Calculated properties

[r2SCAN+D3(BJ)+SOC] monoclinic C10H4Bi2S2 in #14, +2% (001) biaxial strain (remark: doubtful: so small a gap may close between the k-points): theoretical energy gap = 0.03 eV
[r2SCAN] tetragonal Al6ScMg in #123, +1% (001) biaxial strain: theoretical energy gap = 0.00 eV